Calculated properties

a shorted capacitor of wurtzite Al0.67Sc0.33N (0001) between Ti-ended TiN(111) electrodes, 8 cation planes thick, ordered alloy with zigzag chains of the rarer cation, rock-salt TiN strained to fit the film, abrupt single-domain model, with 1/3 H added for each outermost cation at its top interface by PBEsol with a finer k-mesh on r2SCAN+rVV10 geometries (remark: not checked against measurements; the electrode is strained by up to 5.6%) → net energy change on reversing the polarization from down to up -0.45 J/m^2
SiH<sub>4</sub> on Si-terminated C54 TiSi<sub>2</sub>(111) with 6.6 preadsorbed I atoms per nm², 1.36 nm² surface supercell by rev-vdW-DF2 (remark: the surface itself rearranges; an adsorbed state may be short-lived) → net Bader charge of the adsorbate -0.01 e, ΔΦ<sub>ads</sub> -0.02 eV, highest-frequency harmonic mode of the adsorbate 2181 cm^-1
the reaction Rh(EtCp)(cod)* → Rh(EtCp)* + cod* on Rh(211) precovered with 11.2 H per nm², 1.78 nm² cell, cod: 1,5-cyclooctadiene by rev-vdW-DF2 (remark: this method missed its lab check on clean surfaces' barriers; the barrier may be too high, as the path starts above the reactants' lowest state; a lower path, on which other bonds change too, may exist; DFT didn't follow the whole path) → apparent activation barrier, referenced to the gas-phase reactant -0.82 eV
gas-phase oxidative addition CuCp + HCl → CuHCpCl by r2SCAN-D4 on a saddle from the learned potential OrbMol-v2 (remark: not checked against measurements; DFT didn't confirm this saddle) → relative electronic energy ΔE of the singlet TS (separated reactants as zero) -98.8 kJ/mol